Simulation summary

Experiment gives bulk CoGe2 (phase not stated) a band gap of 0 eV (metallic, no gap).
Task: estimate the DFT-PBEsol result for a (100)-oriented cobalt digermanide surface (space group C2/m, monoclinic) (7.2 Å thick film).
Answer: calculated band gap 0.00 eV

Q: What does PET-OMAD-S (machine-learned potential) give for tungsten digermanide (space group P6222, hexagonal)?
A: The ΔH_f is 0.02 eV atom⁻¹.